With r2SCAN (VASP), we obtain for interstitial Cr atom at a coherent twin interface on the (111) plane of germanium (Ge) [No. 227] (charge state +1) a Q_Bader(Cr), lowest-energy fault site of 0.8 e, a d_min(Cr–Ge) at the minimum-energy site in the fault of 2.694 Å, a QTAIM charge of Cr at a site remote from the fault of 0.7 e and a distance from Cr to its nearest Ge neighbor in the bulk-like region far from the fault of 2.577 Å.